CsK3Cl4 (#166), (11-20) slab, 11.6 Å film by WC (remark: doubtful: it includes the strain energy of another functional's geometry) -> surface energy γ 0.26 J/m2
LiLa3Ag4 (Im-3m) by DFT-PBEsol -> V/N 24.6 Å^3/atom
Cd2ZnTe3 (#156), Li substitutional on Zn (Li_Zn), 1 in 4 by DFT-PBE -> lattice parameter along the a axis 4.579 angstrom, c 11.24 angstrom, average bond length at the dopant site (4 nearest neighbors) 2.767 angstrom, volume change per atom -0.126 %
Pd4Se (#114), (001) slab, 8.5 Å film by DFT-r2SCAN (remark: doubtful: it includes the strain energy of another functional's geometry) -> surface energy γ 1.25 J/m2
AuCu3-type LuPd3, neutral vacancy on the Pd sublattice (V_Pd), 32-atom cell, Lu-rich by DFT-r2SCAN -> defect formation energy 0.48 eV
vanadium diselenide (#164), neutral vacancy on the vanadium sublattice (v_V), under +1.5% of biaxial strain in the (0001) plane, 24-atom cell, V-rich by PBE+D3(BJ) -> defect formation energy 3.43 eV
SnSi3C4 (#215), neutral Sn on the Si site (Sn_Si), 64-atom cell, from the pure elements by r2SCAN+D3(BJ) -> defect formation energy 2.37 eV
IrAl2 (#123), Sn substitutional on Al (Sn_Al), 1 in 16 by vdW-DF-cx (remark: doubtful: it includes the strain energy of another functional's geometry) -> substitution energy 0.66 eV
indium nitride (#216), (110) slab, 7.1 Å film by PET-MAD-S 1.6 (machine-learned potential) -> surface energy γ 1.49 J/m2
Sn2S3Se (#8), 2D form, 2 layers by r2SCAN+D3(BJ) -> mean NN distance 2.592 angstrom, vertical distance between the top and bottom atoms 9.132 angstrom, average interlayer distance d 6.056 angstrom
CdZnTe2 (#122) by DFT-PBEsol -> V/N 30.6 Å^3/atom
InGaN2 (Pmn21), (100) surface, 10.2 Å film by SCAN -> ionisation energy 5.71 eV
Th2Ni17 (#194) by DFT-PBEsol -> near-Fermi-level density of states (DOS, window half-width ≈ 0.4 eV) 1.374 states/eV per atom, electron spin polarization in an energy window around EF -31.89 %, largest atomic spin magnetic moment 0.409 Bohr magnetons
In3NP2 (#156), (11-20) slab, 7.9 Å film by DFT-r2SCAN -> mean NN distance 2.318 angstrom, geometric slab thickness excluding atomic radii 6.867 angstrom, minimum atomic pair distance r_min 2.075 angstrom
InAlAs2 (#164), Sn substitutional on As (Sn_As), 5.56% Sn by DFT-PBEsol -> near-Fermi-level density of states (DOS, window half-width ≈ 0.4 eV) 0.380 states/eV per atom
Si2GeSn (#156), neutral H at an interstitial site (H_i), 32-atom cell by DFT-PBE -> near-Fermi-level density of states (DOS, window half-width ≈ 0.4 eV) 0.135 states/eV per atom
HfZr2N3 (P-3m1) by PET-MAD-S 1.6 (machine-learned potential) -> elastic constant C44 169.6 GPa, Poisson's ratio (Hill) 0.241
Hg4TeSe3 (#215) by Stillinger-Weber (force field) -> vt (polycrystal) 1.455 km/s, elastic Debye temperature θD 157.5 K
Li2NbBiO6 (#148) by DFT-PBEsol -> lowest ω_opt(Γ) (< 0 if imaginary) 127.3 cm^-1, mean clamped-ion dielectric constant 6.574, long-wavelength refractive index n∞ averaged over polarisation directions 2.564
Ru2Al3 (#139), (001) slab, 21.4 Å film by optB86b-vdW (remark: doubtful) -> near-Fermi-level density of states (DOS, window half-width ≈ 0.2 eV) 0.228 states/eV per atom
Pb2SSe (#123), (110) slab, 12.0 Å film by LAK (remark: doubtful: it includes the strain energy of another functional's geometry) -> surface energy γ 0.17 J/m2
MoCo3 (#221), (111) slab, 6.1 Å film by DFT-PBEsol -> surface energy γ 2.95 J/m2
molybdenum disulfide, Re substitutional on Mo (Re_Mo) in a sheet, 14.3% Re by TPSS -> WF 4.01 eV
ZrTiSi2 (#31), (010) slab, 6.8 Å film by DFT-r2SCAN -> WF 2.60 eV